germanium (Ge), S at a substitutional site (S_Ge), charge +1, 1 unpaired electron by HSE (remark: from a small supercell, whose images affect the defect strongly) → on-site IFC of S (softest axis) 3.7 eV/Å², S self-force constant in the principal direction of intermediate stiffness 3.7 eV/Å², on-site force constant of S along the stiffest direction 5.8 eV/Å²
zinc-blende AlP (F-43m), S on P's site, charge +1 by GGA-PBEsol → onsite force constant Φii of the sulfur atom along any direction 7.7 eV/Å²
zinc-blende AlAs (F-43m), S on As's site, charge +1 by HSE → onsite force constant Φii of the sulfur atom along any direction 7.1 eV/Å²
beta-Ga2O3 (C2/m), S on O's site, threefold (two octahedral Ga neighbors) O site, neutral by GGA-PBEsol → on-site IFC of S (softest axis) 9.9 eV/Å², S self-force constant in the principal direction of intermediate stiffness 12.7 eV/Å², on-site force constant of S along the stiffest direction 21.7 eV/Å²
rutile GeO2 (P42/mnm), S on O's site, neutral by r²SCAN → on-site IFC of S (softest axis) 4.7 eV/Å², S self-force constant in the principal direction of intermediate stiffness 28.5 eV/Å², on-site force constant of S along the stiffest direction 45.0 eV/Å²